DFT results

r2SCAN+rVV10 with PBEsol's Born charges and ε∞ gives the perovskite phase of RbTaO₃ (stress-free, space group Amm2, pseudocubic axes a ≤ b ≤ c, single domain at 0 K and fixed strain) (remark: this method missed its lab check; a very soft mode makes the permittivity uncertain along one axis; functionals disagree over twofold along one direction; functionals disagree on whether it's polar; the cell is polar, so this may be a frozen ferroelectric's response; one mode may be slightly unstable; the soft mode is very sensitive to the pseudopotentials) a static κ along the b axis of 76.6 and a static dielectric constant along c of 76.6.